{"formula": "Pt9Dy2Ge3", "sg": "No. 15", "xc": "DFT-r2SCAN", "resistivity times mean free path along worst axis [×10⁻¹⁶ Ω m²]": 60.9}
{"formula": "Rh2NbTi3", "sg": "No. 123", "xc": "DFT-r2SCAN", "resistivity times mean free path along worst axis [×10⁻¹⁶ Ω m²]": 30.7}
{"formula": "RhMnCa2O6", "sg": "No. 12", "xc": "r2SCAN+U", "resistivity times mean free path along worst axis [×10⁻¹⁶ Ω m²]": 35.0, "spin polarisation of current [%]": -100}
{"formula": "YCeP2", "sg": "No. 166", "xc": "DFT-r2SCAN", "resistivity times mean free path along worst axis [×10⁻¹⁶ Ω m²]": 59.1, "spin polarisation of current [%]": -52}
{"formula": "epsilon-Cu3Sb", "xc": "DFT-r2SCAN", "resistivity times mean free path along worst axis [×10⁻¹⁶ Ω m²]": 19.1}
{"formula": "Rh4GdB4", "sg": "No. 137", "xc": "DFT-r2SCAN", "resistivity times mean free path along worst axis [×10⁻¹⁶ Ω m²]": 18.7}
{"formula": "ordered ScIrGa0.5Al1.5", "sg": "No. 8", "xc": "DFT-r2SCAN", "resistivity times mean free path along worst axis [×10⁻¹⁶ Ω m²]": 15.2}
{"formula": "Ir2La6AsSe3", "sg": "No. 12", "xc": "r2SCAN+rVV10", "resistivity times mean free path along worst axis [×10⁻¹⁶ Ω m²]": 82.5}
{"formula": "IrCa2N2", "sg": "No. 139", "xc": "DFT-r2SCAN", "resistivity times mean free path along worst axis [×10⁻¹⁶ Ω m²]": 36.7}
{"formula": "InLa3Ge2", "sg": "No. 71", "xc": "DFT-r2SCAN", "resistivity times mean free path along worst axis [×10⁻¹⁶ Ω m²]": 53.2, "spin polarisation of current [%]": 20}
{"formula": "Zn4Au8La", "sg": "No. 139", "xc": "DFT-r2SCAN", "resistivity times mean free path along worst axis [×10⁻¹⁶ Ω m²]": 13.5}
{"formula": "PdSc6As2Se3", "sg": "No. 12", "xc": "DFT-r2SCAN", "resistivity times mean free path along worst axis [×10⁻¹⁶ Ω m²]": 39.0}
{"formula": "La4P3S", "sg": "No. 65", "xc": "r2SCAN+rVV10", "resistivity times mean free path along worst axis [×10⁻¹⁶ Ω m²]": 30.3}
{"formula": "Ir2Ni2W3", "sg": "No. 65", "xc": "DFT-r2SCAN", "resistivity times mean free path along worst axis [×10⁻¹⁶ Ω m²]": 28.4}
{"formula": "Sn3Sb8", "sg": "R-3m", "xc": "r2SCAN+rVV10", "resistivity times mean free path along worst axis [×10⁻¹⁶ Ω m²]": 59.3}
{"formula": "SbTeSe4", "sg": "No. 10", "xc": "r2SCAN+rVV10", "resistivity times mean free path along worst axis [×10⁻¹⁶ Ω m²]": 37.7}